Calculated properties

As diffusion along the Σ5 (210)[001] symmetric tilt grain boundary in fcc Cu | PBEsol (remark: the same calculation in r2SCAN missed its lab check) | E_m of the As–vacancy complex on Cu sites, ∥ [001] 0.53 eV | As interstitial/interstitialcy migration energy, [001] direction 0.62 eV | As interstitial/interstitialcy migration energy, [1-20] direction 1.01 eV